First-principles data

YCoRu2Ga4 (R-3m) | r²SCAN | elastic stiffness C11 259 GPa | elastic stiffness C12 115 GPa | elastic stiffness C13 74.9 GPa | elastic stiffness C33 142 GPa | elastic stiffness C44 66.0 GPa | elastic stiffness C14 -37.7 GPa
YAgS2 (Pnma) | r²SCAN | elastic stiffness C44 27.2 GPa | elastic stiffness C55 38.0 GPa | elastic stiffness C66 31.0 GPa
1T-platinum disulfide | r2SCAN+rVV10 | elastic stiffness C11 212 GPa | elastic stiffness C12 64.3 GPa | elastic stiffness C13 27.1 GPa | elastic stiffness C33 23.4 GPa | elastic stiffness C44 25.7 GPa | elastic stiffness C14 -15.6 GPa
CaScRh4 (F-43m) | r²SCAN | elastic stiffness C11 226 GPa | elastic stiffness C12 130 GPa | elastic stiffness C44 76.6 GPa
Ba2AgGa (P2_1/m) | r²SCAN | elastic stiffness C44 5.5 GPa | elastic stiffness C55 9.6 GPa | elastic stiffness C66 8.5 GPa | elastic stiffness C15 1.1 GPa | elastic stiffness C25 1.5 GPa | elastic stiffness C35 -1.4 GPa
ScMgPdPt (F-43m) | r²SCAN | elastic stiffness C11 147 GPa | elastic stiffness C12 117 GPa | elastic stiffness C44 54.4 GPa
LaYO2(O2) (Cm) | r²SCAN | elastic stiffness C11 198 GPa | elastic stiffness C12 127 GPa | elastic stiffness C13 97.1 GPa | elastic stiffness C22 211 GPa | elastic stiffness C23 108 GPa | elastic stiffness C33 202 GPa
LiH4IO6·H2O (P-1) | r2SCAN+rVV10 | elastic stiffness C11 53.6 GPa | elastic stiffness C12 24.2 GPa | elastic stiffness C13 25.0 GPa | elastic stiffness C22 58.2 GPa | elastic stiffness C23 33.8 GPa | elastic stiffness C33 77.2 GPa
Sr4CoNbO8 (Cmmm) | r2SCAN+U | elastic stiffness C11 257 GPa | elastic stiffness C12 79.3 GPa | elastic stiffness C13 91.7 GPa | elastic stiffness C22 253 GPa | elastic stiffness C23 75.7 GPa | elastic stiffness C33 259 GPa
Zn2WO4 (C2/c) | r2SCAN+U | elastic stiffness C46 -3.4 GPa
InSe3 (P1) | r2SCAN+rVV10 | elastic stiffness C45 0.0 GPa | elastic stiffness C46 -0.2 GPa | elastic stiffness C56 0.9 GPa
Sr4SnBi (P4/mmm) | r²SCAN | elastic stiffness C11 47.5 GPa | elastic stiffness C12 22.4 GPa | elastic stiffness C13 11.3 GPa | elastic stiffness C33 57.8 GPa | elastic stiffness C44 12.2 GPa | elastic stiffness C66 23.7 GPa